When an O atom (in C4H10AlO3; bonded to 2 O) of the adsorbed product of the step O-AlEt2* + O3 → O-AlEt(CH2CH2-OOOH)* (earlier: AlEt3 monomer binds at O-H and loses Et as C2H6) on hydroxyl-covered (0001) face of alpha-Al₂O₃ bearing 15.3 bridged OH groups per square nanometre (adsorption density 0.73 nm⁻²) is calculated with r²SCAN ΔSCF on r²SCAN+rVV10 geometries (remark: not checked against measurements; the product may have lower forms), the initial-state part of the O 1s shift (relative to O bonded to 2 O in gaseous O3) is -5.56 eV.
When an O atom (in C4H10GaO3; bonded to H and O; donating an H bond to O) of the adsorbed product of the step O-GaEt2* + O3 → O-GaEt(CH2CH2-OOOH)* (earlier: GaEt3 binds at O-H and loses Et as C2H6) on (101)-oriented α-cristobalite SiO₂ with a single-silanol surface concentration of 4.9 × 10¹⁴ cm⁻² (adsorption density 0.61 nm⁻²) is calculated with r²SCAN ΔSCF on r²SCAN+rVV10 geometries (remark: its lab check passed, but had no case like this; the product may have lower forms), the ΔBE_initial(O 1s) vs. substrate peak is 1.02 eV.
When an O atom (in Cl2OV; bonded to V) of the adsorbed product of the step N-H* + VOCl3 → N-VOCl2* + HCl on β-Si3N4(0001) with 6.0 NH2 and 6.0 NH per nm² (coverage 0.67 per nm²) is calculated with r²SCAN ΔSCF on r²SCAN+rVV10 geometries (remark: not checked against measurements; the product may have lower forms), the O 1s binding-energy shift excluding final-state relaxation, relative to O bound to V in gaseous VOCl₃ is -1.94 eV.